Computed values

reconstructed clean monoclinic HfO2(001) in which each replaced O then gave way to 2 F, at 5.7 per nm², recoil ejection of HfF from the surface, kick along the outward surface normal applied to HfF as a unit, 3 Hf-O and 3 Hf-F surface bonds, Hf 1.69 Å beneath the topmost atom, 1.06 nm² supercell, T = 0 K / r²SCAN / mean length of its Hf-O bonds to the surface before the kick: 2.23 Å / mean length of its Hf-F bonds to the surface before the kick: 2.07 Å / r(Hf–F) within the group, before the kick: 1.89 Å / Q_Bader(group) before recoil: 2.07 e / atoms-in-molecules (AIM) charge on the kicked Hf before the impulse: 2.74 e / mean Bader charge ⟨q_F⟩ of its bonding partners before the recoil: -0.73 e
α-cristobalite SiO2(101) slab with single (Q3) silanols at a coverage of 4.9 nm⁻², O atom (in CoHO2; bonded to H and O) of the adsorbed product of the step O-Co(C5H5)* + H2O2 → O-Co(OOH)* + CpH (earlier: CoCp2 binds at O-H and loses Cp as CpH), surface concentration Γ = 0.61 nm⁻² / PBEsol ΔSCF on r2SCAN+rVV10 geometries (remark: not checked against measurements; the product may have lower forms) / O 1s core-level shift with respect to O bound to H and another O in gaseous H2O2: -2.68 eV